{"formula": "Ga1 Rh7", "sg": "Fm-3m", "xc": "HSE", "density of states within about 0.2 eV of the Fermi energy [states/eV per atom]": 0.817}
{"formula": "AlN", "sg": "Fm-3m", "case": "+0.8% uniaxial strain along [111]", "xc": "HSE", "calculated band gap Eg [eV]": 5.99, "measured": "unstrained AlN (hexagonal, P63mc): band gap 6.0 eV"}
{"formula": "CsCl2", "sg": "I4/mmm", "case": "-1% uniaxial strain along [100]", "xc": "r²SCAN", "cell parameter along the c axis [Å]": 20.75, "mass density [g/cm³]": 2.872, "mean nearest-neighbor separation [Å]": 2.792, "shortest center-to-vertex distance in the Cl coordination polyhedron [Å]": 2.173, "maximum distance from Cl to its first-shell neighbors [Å]": 2.751, "avg. transverse strain εT [%]": 0.290}
{"formula": "Au2 Mg1 O4", "sg": "I4_1/a", "xc": "HISS+SOC", "calculated Eg^dir [eV]": 3.790, "hole effective mass (harmonic mean over directions) [m_e]": 0.694}
{"formula": "C1 Ge4 Sn1", "sg": "P3m1", "xc": "HSE", "calculated band gap Eg [eV]": 0.00}
{"formula": "B2 Fe1 Mn1", "sg": "Amm2", "case": "(001) biaxial strain, ε = +3%", "xc": "PBEsol+DMFT", "largest long-lived d-shell local moment in the paramagnetic state [Bohr magnetons]": 1.714, "largest instantaneous d-shell magnetic moment [Bohr magnetons]": 2.481}
{"formula": "Y2Au3Zn", "sg": "R-3m", "xc": "GGA-PBEsol", "density of states within about 0.2 eV of the Fermi energy [states/eV per atom]": 0.693, "G_VRH [GPa]": 35.49, "isotropic Young's modulus in the Voigt–Reuss–Hill (VRH) scheme [GPa]": 96.09, "C11 [GPa]": 152.7, "C12 [GPa]": 82.88, "C13 [GPa]": 83.99}
{"formula": "F1 Ru1 Te1", "sg": "P3m1", "xc": "r²SCAN-L", "density of states within about 0.2 eV of the Fermi energy [states/eV per atom]": 0.703, "average vF [10⁵ m/s]": 1.752, "spin polarization ratio near the Fermi energy [%]": -99.96, "maximum local spin moment [Bohr magnetons]": 0.991}